Computed values

diamond cubic Si (Fd-3m), Ga on Si's site next to interstitial Mn, in its lowest form at each charge by hybrid DFT (HSE06) -> (+/0) donor level above the valence band 0.88 eV, linear pressure coefficient of ε(+1/0) − E_VBM -21 meV/GPa, pressure dependence of the (+1/0) level depth below EC, d(EC − ET)/dP 3 meV/GPa
4H-CSi (P63mc, No. 186), interstitial W atom (W_i), ground-state configuration in each charge state by DD-r2SCAN (remark: not checked against measurements) -> (2+/+) double donor level above the valence band 1.25 eV, linear pressure coefficient of ε(+2/+1) − E_VBM -2 meV/GPa, pressure dependence of the (+2/+1) level depth below EC, d(EC − ET)/dP 5 meV/GPa